Compound & Space group & Case & Method & Remark & Result \\
\hline
MgCdSe2 & P-4m2 & native Se interstitial & HSE06 & - & (1+/2+) defect level above the top of the valence band 0.02 eV; (1+/2+) defect level below the bottom of the conduction band 2.47 eV; (0/1+) defect level above the top of the valence band 0.38 eV; (0/1+) defect level below the bottom of the conduction band 2.12 eV \\
La2Zr2O7 (lanthanum zirconium oxide) & Fd-3m & Zr-site Al & r2SCAN with HSE06 band edges & - & (2+/3+) defect level above the top of the valence band 1.01 eV; (2+/3+) defect level below the bottom of the conduction band 4.59 eV \\
Ge2TeSe & R3m & N on Se's site & HSE06 & - & (1−/0) defect level above the top of the valence band 0.01 eV; (1−/0) defect level below the bottom of the conduction band 0.44 eV \\
Cu2SiSeS2 & Imm2 & Cu-site Pm & r2SCAN with HSE06 band edges & further charges may be stable; 4f levels left out & (0/2+) defect level above the top of the valence band 1.06 eV; (0/2+) defect level below the bottom of the conduction band 0.20 eV \\
K5AgO2S & P4/mmm & O-site F & HSE06 & - & (0/1+) defect level above the top of the valence band 2.25 eV; (0/1+) defect level below the bottom of the conduction band 0.69 eV; (1−/0) defect level above the top of the valence band 2.69 eV; (1−/0) defect level below the bottom of the conduction band 0.24 eV \\
AcBi3S6 & P21/m & Ac-site Zr & r2SCAN+rVV10 with HSE06 band edges & - & (0/1+) defect level above the top of the valence band 2.03 eV; (0/1+) defect level below the bottom of the conduction band 0.01 eV \\
pre-perovskite lead titanium oxide & - & missing Ti atom & r2SCAN with HSE06 band edges & - & (0/2+) defect level above the top of the valence band 0.59 eV; (0/2+) defect level below the bottom of the conduction band 2.92 eV; (2−/0) defect level above the top of the valence band 1.31 eV; (2−/0) defect level below the bottom of the conduction band 2.20 eV; (4−/2−) defect level above the top of the valence band 1.98 eV; (4−/2−) defect level below the bottom of the conduction band 1.53 eV \\
Zr3O3N2 & Cmcm & missing N atom & HSE06 & - & (2+/3+) defect level above the top of the valence band 1.69 eV; (2+/3+) defect level below the bottom of the conduction band 2.39 eV \\
NaZnPO4 & P21/c & F on O's site, site 4e at 0.42 0.17 0.07 & HSE06 & - & (1−/1+) defect level above the top of the valence band 4.14 eV; (1−/1+) defect level below the bottom of the conduction band 1.73 eV \\
GeAsSe & C2/m & Se-site Br & r2SCAN+rVV10 with HSE06 band edges & further charges may be stable & (1−/1+) defect level above the top of the valence band 0.68 eV; (1−/1+) defect level below the bottom of the conduction band 0.41 eV \\
BaMg5As4 & P-3m1 & Al on Mg's site, site 2d at 1/3 2/3 0.21 & HSE06 & - & (0/1+) defect level above the top of the valence band 1.37 eV; (0/1+) defect level below the bottom of the conduction band 0.02 eV \\
cubic yttrium(III) oxide & - & missing O atom & HSE06 & - & (1+/2+) defect level above the top of the valence band 3.05 eV; (1+/2+) defect level below the bottom of the conduction band 2.61 eV; (0/1+) defect level above the top of the valence band 4.18 eV; (0/1+) defect level below the bottom of the conduction band 1.47 eV; (1−/0) defect level above the top of the valence band 5.39 eV; (1−/0) defect level below the bottom of the conduction band 0.27 eV \\